{"compound": "clean (111) surface of copper", "system": "reaction Hf(MeCp)2Me2 → C14H19Hf* + H* (by C-H scission; Hf(MeCp)2Me2 = dimethylbis(methylcyclopentadienyl)hafnium) at a full inhibitor layer of butanethiol (bound by BuSH → C4H9S* + ½ H2; 6.1 per nm²), less one molecule per cell,, 1.48 nm² surface unit cell", "method": "r2SCAN+rVV10", "remark": "not checked against measurements; a product has no bond to the surface, and might desorb", "ΔE_rxn (separated reactants → adsorbed products) [eV]": 0.92}